At the r2SCAN+rVV10 level, Tc2VO9 (#36) shows an in-plane m_e* of 1.6 m_e, an electron density-of-states effective mass of 3.0 m_e, a N_C (300 K) of 1.3e+20 cm⁻³, an energy of the next same-spin conduction band above the lowest conduction band of 0.01 eV, a m_h* of 19 m_e and an in-plane hole effective mass of 13 m_e.

At the r2SCAN+rVV10 level, UO2Br (#63) shows an in-plane m_e* of 16 m_e, an electron density-of-states effective mass of 15 m_e, a N_C (300 K) of 1.4e+21 cm⁻³, an energy of the next same-spin conduction band above the lowest conduction band of 0.13 eV, a DOS effective mass m*_DOS (holes) of 24 m_e and an effective density of states in the valence band at 300 K of 2.9e+21 cm⁻³.

According to r2SCAN meta-GGA, LiSCN (Pnma) has an in-plane m_e* of 1.7 m_e, an electron density-of-states effective mass of 8.0 m_e, a N_C (300 K) of 5.7e+20 cm⁻³, an energy separation to the next conduction band of 0.00 eV, a m_h* of 1.3 m_e and an in-plane hole effective mass of 0.92 m_e.

According to r2SCAN+rVV10, Au2SiS3 (#36) has an in-plane m_e* of 0.67 m_e, an electron density-of-states effective mass of 0.85 m_e, a N_C (300 K) of 2e+19 cm⁻³, an energy separation to the next conduction band of 0.91 eV, a m_h* of 0.65 m_e and an in-plane hole effective mass of 0.65 m_e.

According to r2SCAN+rVV10, InTl5O4 (#12) has an in-plane m_e* of 0.35 m_e, an electron density-of-states effective mass of 0.43 m_e, a N_C (300 K) of 7e+18 cm⁻³, an energy separation to the next conduction band of 0.93 eV, a m_h* of 0.58 m_e and an in-plane hole effective mass of 0.40 m_e.

According to r2SCAN+rVV10, OsKOBr4 (#12) has an in-plane m_e* of 9.9 m_e, an electron density-of-states effective mass of 6.6 m_e, a N_C (300 K) of 4.2e+20 cm⁻³, an energy of the next same-spin conduction band above the lowest conduction band of 0.70 eV, a m_h* of 1.5 m_e and an in-plane hole effective mass of 1.4 m_e.

According to r2SCAN+rVV10, C4H5GdN2O7S (#14) has an in-plane m_e* of 41 m_e, an electron density-of-states effective mass of 16 m_e, a N_C (300 K) of 1.6e+21 cm⁻³, an energy of the next same-spin conduction band above the lowest conduction band of 0.00 eV, an energy distance to the bottom of the conduction band of opposite spin of 0.09 eV and a m_h* of 2.6 m_e.

According to r2SCAN+rVV10, GaSe2 (#2) has an in-plane m_e* of 0.26 m_e, an electron density-of-states effective mass of 0.68 m_e, a N_C (300 K) of 1.4e+19 cm⁻³, an energy separation to the next conduction band of 0.36 eV, a m_h* of 1.8 m_e and an in-plane hole effective mass of 1.4 m_e.

At the r2SCAN+rVV10 level, PbO (Pnma) shows an in-plane m_e* of 0.27 m_e, an electron density-of-states effective mass of 0.58 m_e, a N_C (300 K) of 1.1e+19 cm⁻³, an energy separation to the next conduction band of 0.82 eV, a m_h* of 1.8 m_e and an in-plane hole effective mass of 2.3 m_e.

At the r2SCAN+U+rVV10 level, Cr2CaF12 (#2) shows an in-plane m_e* of 13 m_e, an electron density-of-states effective mass of 5.8 m_e, a N_C (300 K) of 3.5e+20 cm⁻³, an energy of the next same-spin conduction band above the lowest conduction band of 0.01 eV, an energy distance to the bottom of the conduction band of opposite spin of 0.87 eV and a m_h* of 24 m_e.

At the r2SCAN+rVV10 level, C10H11NO8Zn (#4) shows an in-plane m_e* of 1.6 m_e, an electron density-of-states effective mass of 5.9 m_e, a N_C (300 K) of 3.6e+20 cm⁻³, an energy separation to the next conduction band of 0.00 eV, a m_h* of 4.7 m_e and an in-plane hole effective mass of 3.4 m_e.

At the r2SCAN+rVV10 level, Cd2CuCl6 (#12) shows an in-plane m_e* of 2.2 m_e, an electron density-of-states effective mass of 1.6 m_e, a N_C (300 K) of 4.9e+19 cm⁻³, an energy of the next same-spin conduction band above the lowest conduction band of 2.83 eV, an energy distance to the bottom of the conduction band of opposite spin of 2.84 eV and a m_h* of 1.8 m_e.

At the r2SCAN+rVV10 level, Bi7La2O14 (#1) shows an in-plane m_e* of 4.0 m_e, an electron density-of-states effective mass of 7.2 m_e, a N_C (300 K) of 4.8e+20 cm⁻³, an energy of the next same-spin conduction band above the lowest conduction band of 2.30 eV, a m_h* of 5.3 m_e and an in-plane hole effective mass of 3.8 m_e.

At the r2SCAN+U+rVV10 level, VOBr2 (#71) shows an in-plane m_e* of 0.31 m_e, an electron density-of-states effective mass of 1.0 m_e, a N_C (300 K) of 2.5e+19 cm⁻³, an energy of the next same-spin conduction band above the lowest conduction band of 0.79 eV, an energy distance to the bottom of the conduction band of opposite spin of 1.17 eV and a m_h* of 0.70 m_e.

At the r2SCAN+rVV10 level, RuInF6 (#12) shows an in-plane m_e* of 44 m_e, an electron density-of-states effective mass of 19 m_e, a N_C (300 K) of 2.1e+21 cm⁻³, an energy of the next same-spin conduction band above the lowest conduction band of 0.96 eV, an in-plane hole effective mass of 47 m_e and a DOS effective mass m*_DOS (holes) of 28 m_e.

According to r2SCAN+rVV10, PuBr3 (#12) has an in-plane m_e* of 7.0 m_e, an electron density-of-states effective mass of 7.7 m_e, a N_C (300 K) of 5.3e+20 cm⁻³, an energy of the next same-spin conduction band above the lowest conduction band of 0.00 eV, an energy distance to the bottom of the conduction band of opposite spin of 1.72 eV and a m_h* of 8.1 m_e.

According to r2SCAN+rVV10, Ag2CO2Br2 (#12) has an in-plane m_e* of 0.44 m_e, an electron density-of-states effective mass of 0.49 m_e, a N_C (300 K) of 8.7e+18 cm⁻³, an energy separation to the next conduction band of 1.80 eV, a m_h* of 2.7 m_e and an in-plane hole effective mass of 1.9 m_e.

At the r2SCAN+rVV10 level, In2Se5 (#15) shows an in-plane m_e* of 0.35 m_e, an electron density-of-states effective mass of 0.44 m_e, a N_C (300 K) of 7.4e+18 cm⁻³, an energy separation to the next conduction band of 0.00 eV, a m_h* of 1.8 m_e and an in-plane hole effective mass of 1.2 m_e.

According to r2SCAN+rVV10, SnCsH (#11) has an in-plane m_e* of 0.16 m_e, an electron density-of-states effective mass of 0.70 m_e, a N_C (300 K) of 1.5e+19 cm⁻³, an energy separation to the next conduction band of 0.76 eV, a m_h* of 1.4 m_e and an in-plane hole effective mass of 1.1 m_e.

According to r2SCAN+rVV10, PoCl3F (#12) has an in-plane m_e* of 0.87 m_e, an electron density-of-states effective mass of 1.9 m_e, a N_C (300 K) of 6.3e+19 cm⁻³, an energy separation to the next conduction band of 0.85 eV, a m_h* of 4.2 m_e and an in-plane hole effective mass of 2.8 m_e.

At the r2SCAN+rVV10 level, PbSnBr4 (C2/m) shows an in-plane m_e* of 0.33 m_e, an electron density-of-states effective mass of 0.49 m_e, a N_C (300 K) of 8.6e+18 cm⁻³, an energy separation to the next conduction band of 0.78 eV, a m_h* of 1.2 m_e and an in-plane hole effective mass of 1.1 m_e.

According to r2SCAN+U+rVV10, CrAgBr4 (#10) has an in-plane m_e* of 1.9 m_e, an electron density-of-states effective mass of 9.4 m_e, a N_C (300 K) of 7.2e+20 cm⁻³, an energy of the next same-spin conduction band above the lowest conduction band of 0.24 eV, a m_h* of 1.7 m_e and an in-plane hole effective mass of 1.2 m_e.

According to r2SCAN+rVV10, C4H16I4N2O2Sn (P21/c) has an in-plane m_e* of 0.20 m_e, an electron density-of-states effective mass of 1.3 m_e, a N_C (300 K) of 3.7e+19 cm⁻³, an energy separation to the next conduction band of 0.00 eV, a m_h* of 0.23 m_e and an in-plane hole effective mass of 0.17 m_e.

At the r2SCAN+rVV10 level, RhAt3 (#12) shows an in-plane m_e* of 1.1 m_e, an electron density-of-states effective mass of 1.2 m_e, a N_C (300 K) of 3.4e+19 cm⁻³, an energy separation to the next conduction band of 0.11 eV, a m_h* of 1.9 m_e and an in-plane hole effective mass of 2.3 m_e.

According to r2SCAN+rVV10, KTc2O2F9 (P2/c) has an in-plane m_e* of 16 m_e, an electron density-of-states effective mass of 7.7 m_e, a N_C (300 K) of 5.4e+20 cm⁻³, an energy of the next same-spin conduction band above the lowest conduction band of 0.00 eV, an energy distance to the bottom of the conduction band of opposite spin of 0.25 eV and a m_h* of 15 m_e.

According to r2SCAN+U+rVV10, CoWTeO6 (P21212) has an in-plane m_e* of 1.1 m_e, an electron density-of-states effective mass of 3.5 m_e, a N_C (300 K) of 1.6e+20 cm⁻³, an energy of the next same-spin conduction band above the lowest conduction band of 0.00 eV, a m_h* of 4.3 m_e and an in-plane hole effective mass of 3.0 m_e.

At the r2SCAN+rVV10 level, ErTbI6 (#5) shows an in-plane m_e* of 0.72 m_e, an electron density-of-states effective mass of 1.0 m_e, a N_C (300 K) of 2.6e+19 cm⁻³, an energy separation to the next conduction band of 0.21 eV, a m_h* of 1.3 m_e and an in-plane hole effective mass of 2.3 m_e.

At the r2SCAN+rVV10 level, AgSe2Cl (P21/c) shows an in-plane m_e* of 1.1 m_e, an electron density-of-states effective mass of 0.95 m_e, a N_C (300 K) of 2.3e+19 cm⁻³, an energy separation to the next conduction band of 0.03 eV, a m_h* of 2.0 m_e and an in-plane hole effective mass of 1.8 m_e.

At the r2SCAN+U+rVV10 level, Ti2IBrCl2 (#31) shows an in-plane m_e* of 5.5 m_e, an electron density-of-states effective mass of 7.9 m_e, a N_C (300 K) of 5.5e+20 cm⁻³, an energy of the next same-spin conduction band above the lowest conduction band of 0.00 eV, a m_h* of 10 m_e and an in-plane hole effective mass of 7.0 m_e.

According to r2SCAN+U+rVV10, FeHgCl2 (#12) has an in-plane m_e* of 1.4 m_e, an electron density-of-states effective mass of 3.0 m_e, a N_C (300 K) of 1.3e+20 cm⁻³, an energy of the next same-spin conduction band above the lowest conduction band of 0.99 eV, a m_h* of 0.75 m_e and an in-plane hole effective mass of 0.50 m_e.

At the r2SCAN+rVV10 level, C7H3CdNO4 (#14) shows an in-plane m_e* of 9.8 m_e, an electron density-of-states effective mass of 10 m_e, a N_C (300 K) of 8.1e+20 cm⁻³, an energy separation to the next conduction band of 0.00 eV, a m_h* of 5.8 m_e and an in-plane hole effective mass of 5.3 m_e.

At the r2SCAN+rVV10 level, α-HfNBr shows an in-plane m_e* of 0.35 m_e, an electron density-of-states effective mass of 1.4 m_e, a N_C (300 K) of 4.3e+19 cm⁻³, an energy separation to the next conduction band of 1.02 eV, a m_h* of 0.64 m_e and an in-plane hole effective mass of 0.43 m_e.